[r2SCAN+rVV10] GdAuS2 [R-3m]: volume = 27.1 Å³/atom
[r2SCAN+U+rVV10] francisite-type BiCu₃O₂(SeO₃)₂Br: formation energy = -0.98 eV/atom
[r²SCAN] tetragonal Tl₄UO₂(PO₄)₂ [No. 137]: nearest neighbours (P–O) = 1.53 Å, nearest neighbours (U–O) = 1.83 Å, nearest neighbours (Tl–O) = 2.82 Å
[r2SCAN+rVV10] orthorhombic Rb₂TeSe₂ [No. 36]: gap slope with pressure = -9.7 meV/GPa, calculated gap slope with log volume = 0.18 eV, calculated least direct gap slope with log volume = -0.47 eV, hydrostatic bulk modulus = 18.3 GPa
[r2SCAN+rVV10] orthorhombic RbCe₂AgSe₄ [No. 63]: formation energy = -1.74 eV/atom
[r²SCAN] Mg2NiPt9 [P4/mmm]: density = 17.3 g/cm³
[r²SCAN] rhombohedral Y₃Co₈Al [No. 160]: plasma frequency = 2.62 eV, rms Fermi velocity = 1.96 ×10⁵ m/s, resistivity times mean free path = 16.8 ×10⁻¹⁶ Ω m², lowest plasma frequency = 2.57 eV, highest plasma frequency = 2.71 eV, resistivity times mean free path along best axis = 16.3 ×10⁻¹⁶ Ω m²
[r²SCAN] CaYRh2In4 [Amm2]: reflectance (450 nm) = 49 %, reflectance (550 nm) = 47 %, reflectance (633 nm) = 52 %, reflectance (650 nm) = 53 %